Within LDA, In3GaSe3S (P3m1, No. 156) (-1% biaxial strain parallel to (0001)) is found to have a hole mass (harmonic mean over directions) of 0.136 m_e.
wurtzite CdS (P63mc) was studied in PBE, where its hole mass (harmonic mean over directions) equals 0.327 m_e, its shear modulus (Hill average) equals 17.08 GPa, its Young's modulus (Hill average) equals 46.31 GPa, its elastic constant C11 equals 77.66 GPa and its elastic constant C12 equals 44.55 GPa. In the lab, it shows a hole mass of 0.8 m_e (300 K), a shear modulus of 15 GPa (hexagonal, polycrystal, 293 K), a Young's modulus of 45 GPa, a C11 of 85.65 GPa (hexagonal, single crystal, 298 K) and a C12 of 58.1 GPa (wurtzite, 300 K).